Computed values

perovskite MgCNi3 by PBE => cell volume per atom 11.1 Å3/atom